Computed values

Compound; Space group; System; Theory; Remark; Result; observed
Lu4ScGaAl2O12; #146; -; GGA-PBEsol; doubtful: the cell and its end members may not have kept one structure; energy of mixing from Lu2GaAlO6 and Lu2ScAlO6 in the R3 structure 2.015 meV/atom; -
(10-10)-oriented alpha-hafnium metal surface; -; 13.7 Å thick layer; GGA-PBEsol; -; work function 3.99 eV; Hf (P63/mmc): work function = 3.9 eV (commercially pure, 0.2-3% Zr)
TaNb2AlCN3; Pmm2; -; r2SCAN meta-GGA; -; volume 10.4 Å³ per atom; -
Cd2P3I; C2/c; -; GGA-PBE; doubtful: it includes the strain energy of another functional's geometry; formation energy -0.26 eV per atom; -
PdNiGeSi; #25; substitutional copper on the nickel site, doped with 12.5% copper; GGA-PBEsol; -; density of states within about 0.4 eV of the Fermi level 0.316 states/eV per atom; -
(110)-oriented Ba3ZnP2S surface; #123; 16.5 Å thick layer; SevenNet-0 (machine-learned potential); -; surface energy 0.27 J/m²; -
ordered Hf0.75Zr0.25Se2; #10; two-dimensional (2D) nanosheet, N = 2 layers; HSE06 hybrid DFT; -; computed smallest direct gap 1.055 eV; -
HfPbSi4N8; #1; -; GGA-PBE; -; mean distance from Hf to its 4 nearest neighbours 2.071 Å; -
HfTaN2; #187; neutral hydrogen interstitial, 36-atom supercell; GGA-PBE; -; largest shift of a host atom 0.044 Å; -
inverse Heusler Mn2RuSi; -; -; vdW-DF; doubtful; "density of states within about 0.4 eV of the Fermi level 0.465 states/eV per atom; largest spin moment on one atom 2.467 μB"; -
NbNiAl2; #119; -; GGA-PBEsol; -; "lattice constant a 3.773 Å; lattice constant c 8.097 Å; density 5.923 g/cm³; mean distance to the nearest neighbour 2.668 Å; shortest distance between two atoms 2.668 Å"; -
Li2TaNbO6; #146; -; r2SCAN meta-GGA; -; formation energy -2.87 eV per atom; -